Calculated properties

compound & system & theory & minimum interatomic distance between C of the adsorbed molecule and Ru of the substrate surface [Å] & precursor Ru height above the top non-hydrogen atom of the undisturbed layer [Å] & Bader charge of the adsorbate [e] \\
\hline
clean ruthenium (0001) surface & tricarbonyl(trimethylenemethane)ruthenium adsorbed on a full inhibitor layer of N,N-dimethylaniline (bound by PhNMe2 → C8H10N* + ½ H2; 1.9 per nm²), less one molecule per cell,, 1.57 nm² cell & r2SCAN+rVV10 & 2.20 & 0.9 & -0.34 \\